crystal & space group & case & method & mean width of the phonons, as a share of their frequency, at 300 K by the Boltzmann equation in r2SCAN [%] \\
\hline
RbTlGe2Te3 & P213, cubic & temperature: 300 & Boltzmann equation in r2SCAN+rVV10 & 11.04 \\